intermetallic NbCoIrZn (F-43m) by r2SCAN meta-GGA => log moment slope with log volume 1.10, hydrostatic bulk modulus 217 GPa
intermetallic MgMn6Sn6 (P6/mmm) by r2SCAN meta-GGA => log moment slope with log volume 0.82, hydrostatic bulk modulus 61.6 GPa
K3SrCe2S6 (potassium strontium cerium sulfide) (C2/m) by r2SCAN+rVV10 => log moment slope with log volume 0.29, hydrostatic bulk modulus 41.2 GPa
Fe4CoPt3 (I4/mmm) by r2SCAN meta-GGA => log moment slope with log volume 0.57, hydrostatic bulk modulus 200 GPa
Ti3Mn4P4 (titanium manganese phosphide) (Immm) by r2SCAN meta-GGA => log moment slope with log volume 2.55, hydrostatic bulk modulus 126 GPa
intermetallic Y2Co2In (Immm) by r2SCAN meta-GGA => log moment slope with log volume 1.53, hydrostatic bulk modulus 70.7 GPa
intermetallic FeRhIr2 (I-4m2) by r2SCAN meta-GGA => log moment slope with log volume 0.72, hydrostatic bulk modulus 288 GPa
intermetallic CaY (P4/nmm) by r2SCAN meta-GGA => log moment slope with log volume 0.58, hydrostatic bulk modulus 25.9 GPa